Computed values

tetragonal Ta2WMn (110) in P4/mmm, #123, 6.6 Å film / TASK (remark: doubtful) / work function Φ 4.39 eV
4H-Ag in P63/mmc, Cr substituting for Ag (site 2 of 2), 1 in 36 / r2SCAN / cell parameter a 2.909 Å / c 9.446 Å / mean distance between the dopant and its 12 nearest neighbours 2.896 Å / volume change per atom -0.090 %
rhombohedral TiIr3O8 in R-3, #148, Cl-for-O substitution (next to 3 Ir), 1 in 16 / r2SCAN / electronic density of states near the Fermi level (within about 0.4 eV) 0.482 states/eV per atom
orthorhombic ordered Hf0.5Ti1.5CN in Pmmm, #47, neutral Ti vacancy (next to 2 C and 4 N), 32-atom cell / r2SCAN / avg. 1NN radial relaxation around the defect (+ outward, − inward) 0.120 Å / maximum host-atom displacement 0.150 Å